When tris(acetylacetonato)iridium adsorbed on a full inhibitor layer of (dimethylamino)trimethylsilane (bound by SiMe3(NMe2) + H* → SiC3H9* + C2H7N; 2.8 per nm²) on amorphous SiO2 with 4.1 OH per nm² (1.45 nm² cell) is calculated with r²SCAN+rVV10 (remark: crowded by its periodic images; one patch of a glass that a learned potential made; the slab has a lower form), the closest approach of the molecule's O to any inhibitor H atom is 2.37 Å, the vertical position of the precursor's Ir atom relative to the topmost non-hydrogen atom of the unperturbed layer, positive above is 2.5 Å and the Bader net charge of the adsorbate is 0.01 e.
We ran HSE06 on r²SCAN geometries on an O atom (bonded to 2 In and 1 Zn at 1.94 to 2.07 Å) in low-density a-InGaZnO4 model with ρ = 4.75 g·cm⁻³ (defect-free, quenched sample 5) (remark: such values missed their lab check; a learned potential made the glass; the sign means little, as η is near 1) and found that its ¹⁷O quadrupole coupling constant (C_Q) is -5.82 MHz.